When B27-TiB (+4.5% uniaxial strain along [100]) is calculated with r2SCAN meta-GGA, the computed energy band gap is 0.0 eV. Experimentally, unstrained TiB (Pnma) has a band gap of 0 eV (a metal, no gap).
We ran DFT (PBEsol) on CsY2TlTe4 (P-6m2) (+2.4% biaxial strain in the (0001) plane, other dimensions held) and found that its average electron effective mass is 0.52 mₑ.
We ran r²SCAN+D3(BJ) on Sc2S3 (R-3m) and found that its lowest photon energy hν with α ≥ 10 μm⁻¹ is 2.703 eV, its reflectance R at λ = 589 nm is 25.29 %, its RI at 589 nm is 3.023, its imaginary part of the refractive index at 589 nm is 0.000, its RI at 193 nm is 1.603 and its imaginary part of the refractive index at 193 nm is 1.420.
We ran r2SCAN meta-GGA on TaWMo3 (Cm) (-1.2% biaxial strain in the (001) plane) and found that its mean density of states in a window of roughly ±0.2 eV centred on EF is 0.444 states/eV per atom, its E(ε) − E(0) is 5.818 meV/atom and its mean in-plane stress (negative in compression) is -4.652 GPa.
We ran PET-OMat-S (machine-learned potential) on La4SnPbGe4 (P4/m) and found that its E_form is -0.8 eV per atom.
When In8AsP3Sb4 (C2) is calculated with SOGGA11, the computed direct gap Eg,dir is 0.235 eV.
When SnZrS2Se2 (C2/m) is calculated with optB88-vdW, the mean density of states in a window of roughly ±0.2 eV centred on EF is 0.235 states/eV per atom.
We ran optPBE-vdW on Zr2RhNiCu2In2 (P-4m2) and found that its V/N is 17 Å³/atom.